{"compound": "ZnInGaO4", "space_group": "R3m", "system": "Na on Zn's site", "method": "DD-RSH-CAM", "remark": "a lower state may be missing; this method missed its lab check on levels", "zero-phonon line (ZPL) for electron capture at q = 0 [eV]": 2.50, "Franck–Condon relaxation energy on electron trapping by the 0 charge state [eV]": 1.35, "mean phonon energy of the q → q − 1 electron-capture transition with q = 0 [meV]": 46, "lower bound on the HR factor for electron capture at charge 0": 29.4, "classical ΔEb for nonradiative electron capture at charge 0 [eV]": 0.25, "emission maximum assuming radiative electron capture by a center of charge 0 [eV]": 1.15}
{"compound": "gaseous SiF4(OMe2)", "method": "PBE0-D3(BJ)", "Si-F bond distance, center to ligand [Å]": 1.564, "Si-O bond distance, center to ligand [Å]": 2.695, "IAO partial charge of the central Si atom [e]": 2.13, "QTAIM charge on the central Si [e]": 3.35}
{"compound": "pair of neutral O and Si atoms in vacuum", "system": "minimum-energy electronic state among those found", "method": "scalar-relativistic r²SCAN", "HOMO level at 0.8 Å separation [eV]": -2.95, "HOMO level at 0.9 Å separation [eV]": -5.10, "HOMO level at 1 Å separation [eV]": -6.50, "HOMO level at 1.1 Å separation [eV]": -7.10, "HOMO level at 1.2 Å separation [eV]": -7.40, "HOMO level at 1.3 Å separation [eV]": -7.58}
{"compound": "amorphous In-Ga-Zn oxide (In:Ga:Zn = 5:1:6)", "system": "hydroxyl's O at interstitial H (charge +1)", "method": "r²SCAN ΔSCF", "remark": "a learned potential made the glass; some sites include a lasting rearrangement of the glass", "1-standard-deviation spread of the O 1s XPS chemical shift over 16 sites [eV]": 0.35}
{"compound": "TiO₂ crystallized in the anatase phase", "system": "(112)-oriented film under -1% biaxial strain, space group C2/c", "method": "LDA", "remark": "not checked against measurements", "ΔE_strain relative to the unstrained structure [meV per formula unit]": 4.5, "⟨σ∥⟩ (tension positive) [GPa]": -2.3}
{"compound": "dissociation of adsorbed CF₃ into adsorbed CF₂ and F on Mo(110)", "method": "RPBE//rev-vdW-DF2", "remark": "not checked against measurements", "ΔE_rxn (species adsorbed separately) [eV]": -0.84}
{"compound": "YH₂⁻ formation through loss of neutral OH in DEA to gaseous YH₂(OH)", "method": "PBE0-D3(BJ)//ωB97X-D3(BJ)", "remark": "not checked against measurements", "0 K thermochemical limit for the reaction [eV]": 4.66}
{"compound": "free-standing (110) slab of tetragonal (P42/nmc) Hf₀.₅Zr₀.₅O₂ with 6 cation layers", "system": "indexing cell: 3.6 × 3.6 × 5.2 Å, cation order: alternating Hf/Zr planes, HCl coverage: 1 per 26 Å² cell on each face", "method": "HSE06 on r²SCAN+rVV10 geometries", "remark": "not checked against measurements; it may have no barrier to the lower form; sensitive to the arrangement of H; only metastable; the k-mesh can miss a band edge", "mean IE of the two faces [eV]": 7.88, "mean of the top- and bottom-surface EAs [eV]": 2.70, "computed bandgap energy (counting any surface states) [eV]": 5.2}
{"compound": "reaction NH* + O* → OH* + N* on Si-terminated TaSi₂(10-12)", "method": "optB88-vdW//rev-vdW-DF2", "remark": "the same calculation in rev-vdW-DF2 missed its lab check; the surface itself rearranges", "activation energy relative to the separately adsorbed reactants [eV]": 1.33}
{"compound": "aqueous conversion of [Hf(C2O4)(OH)3(H2O)]⁻ (octahedral, singlet, ligand bound by 2 carboxyl O) to [Hf(C2O4)(OH)3(H2O)2]⁻ (pentagonal bipyramidal, singlet, ligand bound by 2 carboxyl O)", "system": "balanced by liquid water; ligand, in any protonation state: oxalate", "method": "ωB97M-V/SMD//B3LYP-D4 with 12 explicit outer waters and a learned potential's vibrations", "remark": "not checked against measurements; unsure by about 10 kJ/mol", "standard ΔG at 25 °C [kJ/mol]": 18.0}
{"compound": "Tl₂Pd₃S₂", "space_group": "R-3m, rhombohedral", "system": "relaxed using the r2SCAN functional", "method": "HSE06 + Boltzmann transport with a constant mean free path", "remark": "the same calculation in r2SCAN missed its lab check; a component's sign depends on the scattering that is assumed", "ordinary Hall coefficient for B ∥ a and ωcτ ≪ 1 at 295 K (RH < 0 for electrons) [×10⁻¹⁰ m³/C]": -8.16, "low-field ordinary Hall coefficient RH at 295 K for B ∥ c [×10⁻¹⁰ m³/C]": -4.48, "ordinary Hall coefficient R0 in the weak-field limit at 295 K, averaged over directions (negative for electron-like carriers) [×10⁻¹⁰ m³/C]": -6.93}
{"compound": "α-Al2O3", "space_group": "R-3c", "system": "Ge on Al's site next to interstitial H, charge -1, C3 symmetry, atom: the defect's H, with 1 Ge and 1 Al as neighbours", "method": "r²SCAN", "Einstein frequency along the stiffest axis (all other atoms fixed) [cm-1]": 2556, "Einstein wavenumber along the intermediate principal axis (all other atoms fixed) [cm-1]": 1162, "lowest principal Einstein frequency of the atom with the rest of the lattice held fixed [cm-1]": 1160}
{"compound": "baddeleyite-type hafnium(IV) oxide", "system": "Nb substitutional on Hf, total spin moment of 1 μB in the 0 charge state and 2 μB in the -1 charge state", "method": "HSE06", "remark": "such barriers missed their lab check, and real ones can be far lower", "classical electron capture barrier at charge 0 from the configuration coordinate diagram [eV]": 0.03, "electron capture barrier from Marcus theory (initial charge state 0) [eV]": 0.02}
{"compound": "bare Ru(0001)", "system": "dicarbonyl(methylcyclopentadienyl)(nitrosyl)molybdenum adsorbed, 1.01 nm² cell, gas at 10 Pa", "method": "transition-state theory on rev-vdW-DF2//r²SCAN+rVV10", "remark": "this method missed its lab check on desorption", "lg θeq for molecular adsorption at 250 °C, with no reactions considered": 0.0}
{"compound": "cyclo[CCH₂CH₂CHCHCH₂CH₂CH] on Si-terminated IrSi(011) (axes b < a < c)", "method": "r²SCAN+rVV10//rev-vdW-DF2", "remark": "the same calculation in rev-vdW-DF2 missed its lab check", "reaction energy of formation from gaseous CH₄ and gaseous H₂ [eV]": 7.70}
{"compound": "zirconium(IV) oxide (ZrO₂)", "space_group": "P4₂/nmc, tetragonal", "system": "Sr substitutional on Zr", "method": "HSE06", "remark": "the host's gap may be too narrow", "transition level (0/2−) above Ev [eV]": 1.60, "transition level (0/2−) below Ec [eV]": 4.14}